Calculated properties

- silver antimonide Ag₃Sb (space group Pmm2): PBEsol + spin-orbit coupling resistivity at room temperature with current parallel to a 18 uOhm cm, b-axis resistivity at room temperature 15 uOhm cm, c-axis resistivity at room temperature 25 uOhm cm [observed: Ag3Sb (phase not stated): resistivity = 108 μΩ cm]
- lanthanum gold germanide LaAuGe (space group P6₃mc): r²SCAN + spin-orbit coupling (remark: The undoped crystal's own electrons and holes change the coefficient by 10 μV/K or more up to 10²⁰ per cm³ at 300 K, up to 10²⁰ at 600 K and up to 10²¹ at 900 K, and the second set's often at heavier doping and lower temperature too. Those values, of which some even have their sign reversed, hang on the overlap, and on giving electrons and holes the same relaxation time. r2SCAN can close a real gap) ni(300 K) 4.4e+20 cm^-3, ni(600 K) 5e+20 cm^-3, ni(900 K) 6.1e+20 cm^-3
- scandium telluride Sc₂Te (space group Pnma): r2SCAN meta-GGA Sc-projected mean phonon frequency 180 cm^-1, Te-projected mean phonon frequency 117 cm^-1
- samarium cobalt antimonide SmCoSb₂ (space group P4/nmm): DFT (PBEsol) Drude plasma frequency for carriers of each spin separately 2.3 eV, single-spin density of states at the Fermi energy 0.26 per eV per atom, EPC constant λ (each spin) 0.34, transport electron-phonon coupling constant for each spin channel 0.36
- HgNaPO₄ (space group Cmcm), evaluated at temperature T = 300 K: r2SCAN meta-GGA median group velocity of heat-carrying phonons along the direction of highest thermal conductivity 3.7 km/s, median heat-carrier lifetime in the most thermally conductive direction 3.7 ps
- In₂Ag₂SiS₆ (space group Cc): r2SCAN meta-GGA RMS atomic displacement (Si, a axis, 298 K) 0.096 Å, u_rms(Si) along b at 298 K 0.106 Å, rms vibrational amplitude of silicon in the c direction at 298 K 0.097 Å, RMS atomic displacement (S, a axis, 298 K) 0.119 Å, u_rms(S) along b at 298 K 0.127 Å, rms vibrational amplitude of sulfur in the c direction at 298 K 0.122 Å
- Be2GeSiP4 (space group I-4), holes: HSE06 + spin-orbit coupling S (300 K, doping 1e+18 cm⁻³) 507 μV K⁻¹, S (300 K, doping 1e+19 cm⁻³) 315 μV K⁻¹, S (300 K, doping 1e+20 cm⁻³) 151 μV K⁻¹, S (300 K, doping 1e+21 cm⁻³) 43 μV K⁻¹
- YSbSe₃ (space group P2₁/m): HSE06 + spin-orbit coupling intrinsic S(600 K) along the σ_max axis -748 μV K⁻¹, intrinsic S(900 K) along the σ_max axis -486 μV K⁻¹, intrinsic thermopower along the second most conductive direction at 600 K 186 μV K⁻¹, intrinsic thermopower along the second most conductive direction at 900 K 91 μV K⁻¹, thermopower S at 600 K (undoped, direction of third-highest electrical conductivity) 1065 μV K⁻¹, thermopower S at 900 K (undoped, direction of third-highest electrical conductivity) 766 μV K⁻¹